{"compound": "rhombohedral Al3PO7", "space_group": "R3m", "method": "BEEF-vdW", "average volume per atom [Å3/atom]": 10.4}
{"compound": "orthorhombic ZrSnO4", "space_group": "Cmmm", "method": "PBEsol", "average volume per atom [Å3/atom]": 12.5}
{"compound": "tetragonal GaAl4N2Sb3", "space_group": "I-4m2", "method": "LDA", "average volume per atom [Å3/atom]": 19.0}
{"compound": "Ag4PbSiS6", "space_group": "Cm", "method": "AM05", "average volume per atom [Å3/atom]": 22.8}
{"compound": "rhombohedral Pb2TeBr2", "space_group": "R-3m", "method": "rVV10", "average volume per atom [Å3/atom]": 35.6}
{"compound": "tetragonal YRhAu2", "space_group": "I4/mmm", "method": "BEEF-vdW", "average volume per atom [Å3/atom]": 19.0}
{"compound": "hexagonal Ti3Ir2PtAl3", "space_group": "P-62m", "method": "LDA", "average volume per atom [Å3/atom]": 14.8}
{"compound": "orthorhombic PNO", "space_group": "I2_12_12_1", "system": "-0.8% uniaxial strain parallel to [100]", "method": "PBEsol+D3(BJ)", "average volume per atom [Å3/atom]": 12.1}